DFT results

compound	symmetry	case	method	remark	result
tetragonal CrIr2Rh	No. 123	neutral iridium-on-chromium antisite, 32-atom cell	r2SCAN+rVV10	-	density of states within about 0.4 eV of the Fermi level 0.797 states/eV per atom; spin polarisation near the Fermi level 27.67 %; net spin moment of the cell 11.53 μB; largest spin moment on one atom 2.569 μB
tetragonal AgCu(100)	No. 129	5.7 Å film	PET-MAD-S 1.6 (machine-learned potential)	-	surface energy 1.34 J/m2
monoclinic Ga3P2As(010)	No. 9	11.7 Å film	DFT-PBEsol	-	ionization potential 5.16 eV
H4CdCN2OCl2	P-1	Se substituting for Cl (2-fold site), 1 in 8	N12	doubtful: it includes the strain energy of another functional's geometry	substitution energy 2.70 eV
monoclinic BaPdO3	No. 12	-	MS0	doubtful: it includes the strain energy of another functional's geometry	formation energy -1.75 eV/atom
monoclinic In5GaSb6(100)	No. 5	20.5 Å film	MACE-MPA-0 (machine-learned potential)	-	surface energy 0.41 J/m2
Nb2In	I4/mmm	Cr substituting for Nb, 1 in 18	DFT-r2SCAN	-	density of states within about 0.4 eV of the Fermi level 0.741 states/eV per atom
AlB2	P6/mmm	-	MS0	-	density of states within about 0.4 eV of the Fermi level 0.104 states/eV per atom
monoclinic ordered Sr2Si0.5Ge0.5O4	No. 7	-	AM05	doubtful: it includes the strain energy of another functional's geometry	formation energy -2.90 eV/atom
hexagonal ScPdGa(11-20)	No. 187	6.5 Å film	MACE-MPA-0 (machine-learned potential)	-	surface energy 1.33 J/m2
trigonal Pb2SnSeTe2(11-20)	No. 156	6.7 Å film	DFT-r2SCAN	-	surface energy 0.38 J/m2
monoclinic Pd8Al2Sb(100)	No. 12	19.8 Å film	HSE03	-	density of states within about 0.2 eV of the Fermi level 0.346 states/eV per atom
orthorhombic Mg2Ir2Al(100)	No. 71	7.8 Å film	DFT-HSE06	-	work function 4.21 eV
rhombohedral ScMn3Ni6Cu6	No. 146	-	PET-OMat-S (machine-learned potential)	-	bulk modulus 130 GPa
monoclinic Ge2SnF8	No. 12	-	rVV10	-	volume 15.4 Å³/atom
monoclinic Hf3Pd4Ge2Si2	No. 12	neutral vacancy on the palladium sublattice, 33-atom cell, from the pure elements	DFT-r2SCAN	-	formation energy 1.86 eV
tetragonal MoCo3Si5	No. 119	neutral silicon-on-cobalt antisite (next to 8 Si), 36-atom cell, from the pure elements	optPBE-vdW	doubtful: it includes the strain energy of another functional's geometry	formation energy 2.92 eV
tetragonal LaIr2B2C(100)	No. 139	5.8 Å film	v2-sregTM	-	work function 4.22 eV
tetragonal BaFeP	No. 129	neutral vacancy on the iron sublattice, 24-atom cell	DFT-HSE06	-	density of states within about 0.4 eV of the Fermi level 0.476 states/eV per atom
monoclinic Y3Sc7(010)	No. 12	4.7 Å film	DFT-r2SCAN	-	mean distance to the nearest neighbour 3.058 Å; distance between the film's outermost nuclei 2.850 Å; shortest distance between two atoms 2.959 Å
HfGe2	Cmcm	(100) surface, 5.7 Å film	DFT-PBEsol	doubtful: the cell's symmetry or starting geometry may have kept it from a lower structure	surface energy 1.88 J/m2
trigonal Y2Ge	No. 157	neutral vacancy on the germanium sublattice (site 1 of 2), 27-atom cell, Y-rich	PET-OMat-S (machine-learned potential)	-	formation energy 0.98 eV
VFe2Pt2	-	(001) film, about 8 Å thick ({110} on the underlying tetragonal axes), with Pd for the outermost Pt	PBEsol+DMFT	-	largest lasting moment of a d shell in the paramagnet 2.374 μB; largest instantaneous moment of a d shell 2.665 μB
YSc2Al	P4/mmm	-	DFT-HSE06	-	density of states within about 0.4 eV of the Fermi level 1.021 states/eV per atom
monoclinic Sc8Rh4Co2NiPd	No. 10	-	DFT-r2SCAN	-	formation energy -0.76 eV/atom
tetragonal Na2CdSiSe4	No. 82	-	rev-vdW-DF2	doubtful: it includes the strain energy of another functional's geometry	formation energy -0.75 eV/atom
trigonal RuCo7Ni4	No. 156	-	DFT-PBEsol	-	lattice constant a 2.492 Å; lattice constant c 23.86 Å
cubic HfFe4Al	No. 216	neutral vacancy on the hafnium sublattice, 24-atom cell, from the pure elements	WC	doubtful: it includes the strain energy of another functional's geometry	formation energy 4.40 eV
monoclinic ordered K0.5Rb2.5AuBr2	No. 12	-	DFT-HSE06	-	theoretical band gap 3.78 eV
RbTlS	P3m1	(11-20) surface, 6.4 Å film	DFT-r2SCAN	-	surface energy 0.25 J/m2
orthorhombic Pb3TeO4I2	No. 38	-	DFT-HSE06	-	theoretical band gap 2.62 eV
orthorhombic LaAuS2	No. 58	nitrogen-on-sulfur substitution, 1 in 16	PET-MAD-S 1.6 (machine-learned potential)	-	substitution energy 2.40 eV